DFT results

Q: What does PBEsol give for a neutral vacant zinc site in cubic Cu7Zn in Fm-3m, cubic (32-atom cell)?
A: The electronic density of states near the Fermi level (within about 0.4 eV) is 0.309 states/eV per atom.